First-principles data

With HSE06 on r2SCAN geometries, we obtain for an O atom (bonded to 2 Ga and 1 Zn; 2.52 Å from the defect) at an O vacancy holding one H (charge -1; as H on metal; the missing O was bonded to 2 Ga and 2 Zn; nearest metals Zn at 2.0 Å, Ga at 2.0 Å, Zn at 2.0 Å, Ga at 2.4 Å and Zn at 3.3 Å) in amorphous InGaZnO4 (remark: such values missed their lab check; a learned potential made the glass; metals trap two of the electrons, and in HSE06 such forms are almost never as stable as charge +1) a C_Q(¹⁷O) of 3.61 MHz.